First-principles data

1. yttrium manganese nickel phosphide YMnNiP2 (space group I-4m2): MACE-MPA-0 (machine-learned potential) (remark: without LO-TO splitting) highest-frequency Γ mode without LO–TO splitting 296 cm-1
2. intermetallic Fe6CoPt2Ni3 (space group P4mm): PET-OMat-S (machine-learned potential) (remark: without LO-TO splitting) highest-frequency Γ mode without LO–TO splitting 270 cm-1
3. hafnium tantalum vanadium carbide HfTa2VC3 (space group R3m), +1% (0001) biaxial strain: DFT-PBEsol DOS within ~0.2 eV of E_F 0.749 states/eV per atom, total energy per atom referenced to zero strain 2.676 meV per atom, average in-plane stress (σ_xx + σ_yy)/2 (tensile > 0) 3.810 GPa
4. NbWCN (space group P3m1), at 6 GPa: DFT (r2SCAN) lattice parameter a 3.033 angstrom, c 10.66 angstrom, calculated density 11.84 g cm⁻³, average distance from each atom to its closest neighbor 2.163 angstrom, shortest center-to-vertex distance in the C coordination polyhedron 2.086 angstrom, distance from carbon to the furthest atom in its first coordination sphere 2.291 angstrom
5. ordered Mg0.2Cd0.4Zn0.4O (space group I-4m2), -0.8% (001) biaxial strain: hybrid DFT (HSE06) R at 589 nm 16.05 %, real part of the complex refractive index at 589 nm 2.319, k (589 nm) 0.184, real part of the complex refractive index at 193 nm 1.889, k (193 nm) 0.401
6. intermetallic FePd4Ni4 (space group I4/mmm), -1.5% (110) biaxial strain: EAM (force field) volume 12.8 Å³/atom
7. uranium palladium carbide U2PdC2 (space group I4/mmm): DFT-PBEsol elastic constant C13 128.4 GPa, elastic constant C33 276.6 GPa, elastic constant C44 44.89 GPa, Poisson's ratio ν_H in the Hill approximation 0.380, longitudinal wave velocity of the polycrystalline aggregate 4.132 km s⁻¹, S-wave velocity of the polycrystalline material 1.819 km s⁻¹
8. Ba2Au5Sb2As (space group P-4m2): hybrid DFT (HSE06) calculated band gap 0.00 eV
9. Ba4AsI5 (space group Immm): PET-OMAD-S (machine-learned potential) volume 45.0 Å³/atom
10. scandium ruthenium carbide Sc2Ru6C (space group Fm-3m): DFT (r2SCAN) E_form -0.22 eV per atom
11. Be2SnPbPAs3 (space group P1): hybrid DFT (HSE06) lattice parameter a 5.582 angstrom, lattice constant b 5.583 angstrom, c 6.861 angstrom, calculated density 5.683 g cm⁻³, average distance from each atom to its closest neighbor 2.312 angstrom
12. intermetallic Ni9AuSn2 (space group P4/mmm): MACE-MPA-0 (machine-learned potential) volume 12.8 Å³/atom
13. VW2Se4Te2 (space group P3m1): PBEsol+DMFT largest lasting magnetic moment of any d shell in the paramagnetic regime 0.800 Bohr magnetons, highest instantaneous on-site magnetic moment of the d electrons 2.029 Bohr magnetons, quasiparticle mass renormalisation 1.614
14. ordered MoSe0.5Te0.25S1.25 (space group Cm): rVV10 compression modulus 44 GPa
15. intermetallic Ni8PdAuSn2 (space group P-1), external pressure of 7.5 GPa: PET-OMat-S (machine-learned potential) volume 12.7 Å³/atom
16. ordered CsZnAs0.5P0.5 (space group P-6m2): hybrid DFT (HSE06) strong-absorption edge at α = 10 × 10⁴ cm⁻¹ 2.019 eV, R at 589 nm 28.05 %, real part of the complex refractive index at 589 nm 3.148, k (589 nm) 0.543, real part of the complex refractive index at 193 nm 1.646, k (193 nm) 1.464